Computed values

BaSrRu2O6 (Imm2, no. 44) (uniaxially strained by +1.5% along [001]) was studied in r²SCAN, where its net moment equals 0.40 μB/atom.

Within OFR2, FeRh4Si2 (R-3m, no. 166) is found to have a net moment of 0.58 μB/atom.

Ba6Re2N6O (R-3, no. 148) (under biaxial strain of -1.6% in the (0001) plane) was studied in r²SCAN, where its net moment equals 0.05 μB/atom.

Within LDA (VWN), RuCoCuAl (P4mm, no. 99) ([001]–[110] shear strain: +6.75%) is found to have a net moment of 0.31 μB/atom.

Within r²SCAN, Ca4RuO6 (R-3c) is found to have a net moment of 0.18 μB/atom.

Within r²SCAN, Fe3CoPt4 (C2/m, no. 12) is found to have a net moment of 1.61 μB/atom.

Mo4ReS9Te (Cm) was studied in rVV10, where its net moment equals 0.03 μB/atom.

Within PBEsol+SOC, HfCr3C2N2 (R-3m) (remark: not the ground state) is found to have a net moment of 0.72 μB/atom.

Within r²SCAN, Fe4Pt3 (I4/mmm, no. 139) is found to have a net moment of 1.89 μB/atom.

Pb3Mn5S8 (P3m1, no. 156) was studied in PBEsol (remark: not the ground state), where its net moment equals 1.50 μB/atom.

Within OFR2, Fe6Si (R-3m, no. 166) (at p = 7.5 GPa) is found to have a net moment of 1.70 μB/atom.

Mo3Al3Co2 (Pmm2, no. 25) was studied in PBEsol, where its net moment equals 0.05 μB/atom.